a-InGaZnO4 cooled at a rate of 3 × 10¹² K/s, O atom (bonded to 2 In and 1 Ga at 1.84 to 2.15 Å), pristine structure from quench run 3 by r2SCAN (remark: such values missed their lab check; a learned potential made the glass) -> ¹⁷O quadrupole coupling C_Q (eQV_zz/h) 5.21 MHz, η (EFG) 0.24